Simulation summary

| formula | space group | system | theory | remark | result | observed |
|---|---|---|---|---|---|---|
| cubic TiNbCo$_4$ | F$\bar{4}$3m, no. 216 | - | LAK | - | density of states within about 0.4 eV of the Fermi energy 1.064 states/eV per atom; spin polarization P close to the Fermi level -14.41 %; largest local spin magnetic moment μ$_{spin}$ 1.746 μB | - |
| ScTi3N4 | Pm-3m | Mg substituting for Ti, 1 in 12 | MACE-MPA-0 (machine-learned potential) | - | ΔE$_{sub}$ 1.4 eV | - |
| hexagonal RhCu | P$\bar{6}$m2, no. 187 | (11$\bar{2}$0) surface, 4.0 Å film | DFT-PBE | doubtful | largest local spin magnetic moment μ$_{spin}$ 0.002 μB; spin polarization P close to the Fermi level -2.64 % | - |
| hexagonal ZrSiC$_2$ | P6$_3$mc, no. 186 | (10$\bar{1}$0) surface, 8.5 Å film | PET-MAD-S 1.6 (machine-learned potential) | - | γ$_{surf}$ 1.3 J/m² | - |
| ZnTe | P6422 | (10-10) surface, 13.5 Å film | DFT-PBEsol | - | IP 4.9 eV | ZnTe (F-43m): ionisation energy 5.79 eV |
| TaWSSe3 | Pm | - | PBE+D3(BJ) | - | density of states within about 0.4 eV of the Fermi energy 0.356 states/eV per atom | - |
| Co2O3 | R-3c | - | DFT-HSE06 | - | calculated band-gap energy 3.6 eV | Co2O3 (phase not stated): band gap 1.8 eV (approximate value) |
| trigonal Ga$_3$As$_2$Sb | P3m1, no. 156 | (11$\bar{2}$0) surface, 8.4 Å film | AM05 | - | IP 4.7 eV | - |
| hexagonal In$_3$GaN$_4$ | P6$_3$mc, no. 186 | neutral interstitial O, 32-atom cell | DFT-PBE | - | calculated largest eigenvalue gap in the neighborhood of the Fermi level 0.227 eV; calculated E$_{LUMO}$ − E$_{HOMO}$ 0.227 eV | - |
| trigonal MgYAg | P31m, no. 157 | neutral Ag-on-Y antisite defect, 27-atom cell, from the pure elements | vdW-DF-C09 | doubtful: it includes the strain energy of another functional's geometry | defect formation energy 1.4 eV | - |
| R8 Ge | - | (10$\bar{1}$0) surface, 3.6 Å film, hydrogen-capped | DFT-PBEsol | - | electron affinity (EA) 3.2 eV | - |
| orthorhombic Ni$_2$InSb | Pmn2$_1$, no. 31 | - | PET-OMat-S (machine-learned potential) | without LO-TO splitting | highest phonon wavenumber at q = 0 (without LO–TO splitting) 221 cm-1 | - |
| rhombohedral ScGa$_3$O$_6$ | R3, no. 146 | - | SevenNet-l3i5 (machine-learned potential) | - | compression modulus 183 GPa | - |
| Pt2AuAg | C2/m | (010) surface, 4.2 Å film | DFT-PBEsol | - | mean nearest-neighbor separation 2.692 angstrom; film thickness t from the outermost nuclear positions 2.847 angstrom; shortest interatomic distance d$_{min}$ 2.537 angstrom | - |
| monoclinic In$_6$Te$_4$SeS | Cm, no. 8 | - | DFT-r2SCAN | doubtful: it includes the strain energy of another functional's geometry | E$_{mix}$ (ref. In$_6$Se$_5$S and In$_6$Te$_5$S, both Cm) 4.734 meV atom⁻¹ | - |
| cubic Al$_4$As$_3$P | P$\bar{4}$3m, no. 215 | - | HSE06@PBE | - | calculated band-gap energy 2.0 eV | - |